{"compound": "Mo2W2S7Se", "space_group": "Pm, No. 6", "method": "PBE+D3(BJ)", "hole effective mass mh* harmonically averaged over directions [m₀]": 0.719}
{"compound": "Zr3HfSe8", "space_group": "Pmmm, No. 47", "method": "DFT-r2SCAN", "mean atomic volume [A^3/atom]": 24}
{"compound": "CsCl", "space_group": "Pm-3m, No. 221", "system": "biaxially strained by -3% in the (110) plane", "method": "HSE06@PBE", "calculated minimum direct band gap [eV]": 6.367, "measured": "unstrained CsCl (CsCl type, Pm-3m): band gap 8.3 eV (mostly low-temperature values)"}
{"compound": "Sr2N", "space_group": "R-3m, No. 166", "method": "DFT-PBEsol", "mean atomic volume [A^3/atom]": 29}
{"compound": "NaLaZr2O6", "space_group": "Cmmm", "method": "DFT-r2SCAN", "remark": "doubtful", "hole effective mass mh* harmonically averaged over directions [m₀]": 1.551}
{"compound": "TiMoS4", "space_group": "Cm", "method": "DFT (LDA)", "formation energy from the elements [eV/atom]": -1.2}
{"compound": "BiAg2Li", "space_group": "Fm-3m, No. 225", "method": "SevenNet-l3i5 (machine-learned potential)", "formation energy from the elements [eV/atom]": -0.2}
{"compound": "cubic perovskite BaCrO3", "space_group": "Pm-3m", "method": "DFT-PBE", "remark": "not the ground state", "calculated bandgap [eV]": 0.0}